Computed values

Crystal, Space group, System, lab value, Theory, Remark, Result
Ti₆Mn₅Ir intermetallic, Immm, -, -, r²SCAN, -, largest atomic moment 1.81 μB; magnetisation 0.23 T; size of the spin polarisation at Fermi level 76 %
platinum gold zirconium oxide Pt₂Au₂ZrO₅, C2/m, -, -, r²SCAN, -, net magnetic moment 0.00 μB/atom
iron beryllium aluminum silicide Fe₈Be₈AlSi₇, I4mm, -, -, r²SCAN, -, volume 9.6 Å³/atom
S₈SiV₄, F-43m, -, -, r²SCAN, -, shear modulus 48 GPa; Young's modulus 116 GPa
CrS₃Sb, R-3, -, -, r²SCAN+rVV10, -, volume 21.9 Å³/atom
Cs₄N₁₀O, C2, -, -, r²SCAN+rVV10, -, formation energy -0.35 eV/atom
silver mercury molybdenum sulfide Ag₂HgMoS₄, I-42m, (100) slab, -, r²SCAN, -, surface energy 0.10 J/m2
BaO₉S₃, C2, -, -, HSE06, -, formation energy -1.68 eV/atom
CuLa₃S₇Si, P6₃, -, -, rev-vdW-DF2, -, formation energy -1.75 eV/atom
AlInS₆Si₂, P1, -, -, HSE06, -, calculated band gap 3.85 eV
molybdenum selenide MoSe, C2/m, -, "Mo6Se6 (phase not stated): formation enthalpy -478.4 kJ/mol, or -0.4132 eV/atom (298 K, fluorine combustion calorimetry)", r²SCAN+rVV10, -, formation energy -0.48 eV/atom
Mn2TcSi, I4/mmm, -, -, r²SCAN, -, largest atomic moment 3.24 μB; magnetisation 0.07 T; size of the spin polarisation at Fermi level 33 %; lead of parallel spins over the best other order -67 meV per magnetic atom
Ti₂Mn₃Al intermetallic, C2/m, -, -, r²SCAN, -, density 5.47 g/cm³; cohesive energy 3.97 eV/atom; states at Fermi level 0.971 per eV per atom
FeGeS2, C2/c, -, -, r²SCAN+rVV10, -, volume 22.8 Å³/atom
La3ScGe3, R3c, -, -, "PET-MAD, harmonic, on a structure that the potential relaxed and DFT didn't", -, "lowest optical phonon at Γ (negative if imaginary) by a learned potential 54 cm⁻¹; highest phonon at Γ without the LO shift by a learned potential 184 cm⁻¹; lowest phonon among the waves that double the cell (negative if imaginary) by a learned potential 38 cm⁻¹; most imaginary phonon (negative, or 0 if there is none) by a learned potential 0 cm⁻¹; top of the phonon spectrum by a learned potential 192 cm⁻¹; mean phonon frequency by a learned potential 116 cm⁻¹"
calcium titanium fluoride Ca₂TiF₆, Immm, -, -, r²SCAN+U, the magnetic order is undecided, net magnetic moment 0.22 μB/atom
thorium carbide ThC, R-3m, -, -, r²SCAN, -, net magnetic moment 0.00 μB/atom
Al₆CrFeHf₃Zr, R3m, -, -, r²SCAN, -, calculated band gap 0.00 eV
sodium tungsten oxide Na₆WO₆, R-3, -, -, r²SCAN, -, density 4.17 g/cm³; energy above competing phases 5 meV/atom; cohesive energy 4.40 eV/atom
aluminum hafnium fluoride AlHfF₇, P-1, -, -, r²SCAN+rVV10, -, formation energy -4.01 eV/atom
calcium tin sulfide Ca₂SnS₄, Fdd2, -, -, r²SCAN+rVV10, -, net magnetic moment 0.00 μB/atom
SrLaCrTcO6, P21, -, -, HSE06, -, net magnetic moment 0.00 μB/atom
CaLaMgO₆Ta, Pc, -, -, r²SCAN, -, net magnetic moment 0.00 μB/atom
NaTaWN4, Pmn21, -, -, r²SCAN+rVV10, -, volume 14.4 Å³/atom
molybdenum oxide Mo₂O₃, P4/mbm, -, -, HSE06, -, calculated band gap 0.00 eV
neodymium scandium telluride NdScTe₃, C2/m, no spin, -, r²SCAN+rVV10, -, volume 31.0 Å³/atom
Mn₁₃Pd₇Ga intermetallic, Imm2, -, -, r²SCAN, -, net magnetic moment 0.19 μB/atom
pyrite-type As₂Pd, -, -, "density 7.94 g/cm³ (pyrite, 298 K)", r²SCAN, -, density 7.77 g/cm³; energy above competing phases -97 meV/atom; cohesive energy 3.63 eV/atom; states at Fermi level 0.15 per eV per atom
strontium titanium carbide SrTiC, P4₂/m, -, -, r²SCAN, -, net magnetic moment 0.00 μB/atom
cadmium bromide CdBr₂, I4₁/amd, no spin, -, r²SCAN+rVV10, -, bulk modulus 22 GPa
yttrium boride Y₅B₂, P2₁/c, -, -, r²SCAN, -, volume 25.0 Å³/atom
Ca2CuTaO6, P21/c, (11-2) surface, -, r²SCAN, -, surface energy 1.34 J/m2